Computed values

According to r2SCAN with HSE06 band edges, Cl_O in PbAs2O6 in P-31m (in the growth limit that most favours this defect) (remark: further charges may be stable) has a midgap formation energy of 2.40 eV.

At the r2SCAN meta-GGA level, the Ca–Y antisite pair in CaY2O4 in Fd-3m (charge: 0) shows an antisite pair formation energy (nearby sites) of 0.48 eV.